DFT results

When CdHgZn2S4 (Pm) (on the lattice of CdHgZn2Se4) is calculated with PBEsol, the bulk modulus is 33 GPa. We ran PBEsol+DMFT on orthorhombic Ge6NbV2 (C222, no. 21) (under biaxial strain of -2.25% in the (010) plane) and found that its largest lasting moment of a d shell in the paramagnet is 0.285 μB, its largest instantaneous moment of a d shell is 1.894 μB and its mass enhancement of the quasiparticles is 1.225.